When BiK$_{3}$O$_{9}$Ta$_{2}$ (space group P$\bar{3}$m1, trigonal) (under biaxial strain of +2.25% in the (0001) plane, other dimensions fixed) is calculated with DFT-HSE06, the calculated band gap is 2.56 eV.
We ran DSH on scheelite-type BaWO4 (space group I41/a) (-3% biaxial strain in the (001) plane, other dimensions held) and found that its calculated direct gap E$_{g}$,dir is 8.133 eV.